Calculated properties

Cmc21 Y3GaO6(110) on C2/m AlNbO4(20-1) | r2SCAN+rVV10 | work of separation per unit area 1.15 J/m² | shortest interatomic distance across the interface 1.88 Å | interface dipole -0.320 eV